Calculated properties

| compound | case | method | remark | longitudinal surface stress along the 5.06 Å edge of the surface cell (negative if compressive) [N/m] | surface stress component perpendicular to the 5.06 Å axis (positive in tension) [N/m] | shear surface stress along the 5.06 Å cell edge (absolute value) [N/m] |
|---|---|---|---|---|---|---|
| freestanding Hf0.5Zr0.5O2 membrane with (100) faces and 6 cation layers, derived from the antipolar orthorhombic Pbca polymorph | 2 NH-for-O substitution(s) per 27 Å² surface cell on each side, layer-by-layer Hf/Zr ordering, indices of the 10.0 × 5.2 × 5.1 Å bulk cell | r²SCAN+rVV10 | not checked against measurements | -5.59 | -1.15 | 0.00 |
| free-standing ZrO2 slab (parent phase: polar orthorhombic Pca21, orientation: (100), cation layers: 8) | polar along c, each face carrying 2 H2O per 26 Å² surface cell | r²SCAN+rVV10 | not checked against measurements | 0.40 | -1.14 | 1.21 |